Simulation summary

| Formula | Case | Method | Remark | Result |
|---|---|---|---|---|
| aqueous cleavage of the Si-O bond of Si(OH)2(O⁻)-OSiH3 (a cluster model of SiO2 in an alkali) by acid hydrolysis with H3O⁺ | 3 additional explicit H₂O, etchant at 1 mol L⁻¹, alternative pathway (associative) rather than the lowest found | r²SCAN-D4/SMD//B3LYP-D4 | this method missed its lab check | Δ‡G at 25 °C (greatest increase from the reactants or any preceding local minimum) 66.6 kJ mol⁻¹ |
| rupture of the Si–Si bond in Si(SiH₃)F₂-SiH₃ (a cluster representing silicon) on acid hydrolysis with H₃O⁺ in aqueous medium | 3 additional explicit water molecules, 1 M etchant, direct pathway without adduct formation | r²SCAN-D4/SMD//B3LYP-D4 | this method missed its lab check; probably too high, as the hydronium must stay beside the bond | Δ‡G at 25 °C (greatest increase from the reactants or any preceding local minimum) 146.8 kJ mol⁻¹; decadic logarithm of the Eyring–Polanyi rate per bond in s⁻¹ at 25 °C with etchant at 1 mol dm⁻³ -12.9 |
| Si–Si scission in SiH₂(SiH₃)-SiH₃ (Si cluster model) by HO₂⁻ in water without O–O scission | associative pathway, 3 additional explicit waters, etchant concentration 1 mol/L | DLPNO-CCSD(T)/CBS//B3LYP-D4 plus ωB97M-V/SMD solvation | this method missed its lab check; rough, as its top isn't a saddle | Δ‡G at 25 °C (greatest increase from the reactants or any preceding local minimum) 72.7 kJ mol⁻¹; decadic logarithm of the Eyring–Polanyi rate per bond in s⁻¹ at 25 °C with etchant at 1 mol dm⁻³ 0.1 |
| aqueous oxidation of the Si-Si bond of Si(OH)-Si at a corner of a ten-atom cage cut from silicon and capped with H, as on a (111) face (a cluster model of silicon) by H2O2 | with 3 extra water molecules treated explicitly, 1 mol L⁻¹ etchant, oxidation via a multistep mechanism | r²SCAN-D4/SMD//B3LYP-D4 | this method missed its lab check | Δ‡G at 25 °C (greatest increase from the reactants or any preceding local minimum) 73.8 kJ mol⁻¹; decadic logarithm of the Eyring–Polanyi rate per bond in s⁻¹ at 25 °C with etchant at 1 mol dm⁻³ -0.1 |
| Si–N bond cleavage by HF together with H₃O⁺ in the silicon nitride cluster model Si(NH₂)₃-NHSiH₃ in aqueous solution | 3 more waters included explicitly, 1 mol dm⁻³ etchant with its components already associated, proceeds associatively, not by the lowest path found | ωB97M-V/SMD//B3LYP-D4 | this method missed its lab check; ωB97M-V's Si-N barriers are far below those from measured etch rates | Δ‡G at 25 °C (greatest increase from the reactants or any preceding local minimum) 67.0 kJ mol⁻¹ |
| aqueous cleavage of the Ge-Si bond of Ge(OSiH3)(SiH3)2-SiH3 (a cluster model of SiGe under its native oxide) by water | direct pathway with no adduct intermediate, in pure water, 3 extra water molecules treated explicitly | r²SCAN-D4/SMD//B3LYP-D4 | this method missed its lab check; ωB97M-V's barriers for Ge and SiGe are far above those from measured etch rates | Δ‡G at 25 °C (greatest increase from the reactants or any preceding local minimum) 157.6 kJ mol⁻¹; log10(k_Eyring/s⁻¹) per bond at 25 °C in pure water -14.8 |
| wet-etch step in which aqueous F⁻ breaks the Ge-O bond of the GeO₂ cluster model GeCl₃-OGeH₃ | associative pathway, 3 additional explicit waters, etchant concentration 1 mol/L | r²SCAN-D4/SMD//B3LYP-D4 | this method missed its lab check; rough, as its top isn't a saddle | Δ‡G at 25 °C (greatest increase from the reactants or any preceding local minimum) 40.4 kJ mol⁻¹; decadic logarithm of the Eyring–Polanyi rate per bond in s⁻¹ at 25 °C with etchant at 1 mol dm⁻³ 5.7 |
| the aqueous oxidation of the Ge-Sn bond of Ge(OH)3-SnH3 (a cluster model of GeSn) by peracetic acid | 3 further explicit waters, etchant at 1 mol/L, multistep oxidation | ωB97M-V/SMD//B3LYP-D4 | this method missed its lab check; B3LYP-D4 and ωB97M-V disagree, so the saddle may be misplaced | Δ‡G at 25 °C (greatest increase from the reactants or any preceding local minimum) 98.1 kJ mol⁻¹; decadic logarithm of the Eyring–Polanyi rate per bond in s⁻¹ at 25 °C with etchant at 1 mol dm⁻³ -4.4; base-10 logarithm of the second-order rate constant per bond in L/(mol·s) from the Eyring equation at 25 °C and infinite dilution -4.4 |